- SmInS3 (space group Pnma): HSE06+D3 (remark: 4f levels left out) theoretical least direct gap 2.76 eV
- BaCaGa4 (space group P6/mmm), (10-12) surface: r2SCAN meta-GGA surface energy 0.7 J/m2
- Sc$_{3}$Hf$_{2}$TaB$_{12}$ (scandium hafnium tantalum boride) (space group P6/mmm): r2SCAN meta-GGA density 7.58 g/cm³, energy above competing phases 8 meV/atom, cohesive energy 6.94 eV/atom, states at Fermi level 0.17 per eV per atom
- InSn$_{4}$Sb$_{7}$ (indium tin antimonide) (space group P-3m1): r2SCAN+rVV10 density 7.01 g/cm³, energy above competing phases 35 meV/atom, cohesive energy 3.01 eV/atom, states at Fermi level 0.35 per eV per atom